Calculated properties

[DFT (PBEsol)] VWN2 (Pmm2): maximum distance from W to its first-shell neighbors = 2.141 Å